- Co7Se8 (space group P3121): r²SCAN formation energy -0.25 eV/atom
- InLaPd₂ (space group P6₃/mmc): r²SCAN formation energy -0.85 eV/atom
- MoTa₅ (space group C2/m): r²SCAN formation energy -0.07 eV/atom
- AgCuF₆Zn (space group P3̄1c): r²SCAN formation energy -1.91 eV/atom
- AgScSnTe₃ (space group P2₁/m): r2SCAN+rVV10 formation energy -0.67 eV/atom
- Cl₄FrOV (space group C2): r2SCAN+U+rVV10 formation energy -1.71 eV/atom
- Cl₆CsHgTa (space group P312): r2SCAN+rVV10 formation energy -1.58 eV/atom
- Sc6PtSn2 (space group P-62m): r²SCAN formation energy -0.77 eV/atom
- O₉Ru₂ScSr₃ (space group P2₁/c): r²SCAN formation energy -2.53 eV/atom
- AuIn₂Mg₂ (space group I4/mmm): r²SCAN formation energy -0.29 eV/atom
- B₂F₈Ni (space group C2/c): r2SCAN+U+rVV10 formation energy -2.79 eV/atom
- B₂F₈Ge (space group C2/m): r2SCAN+rVV10 formation energy -2.77 eV/atom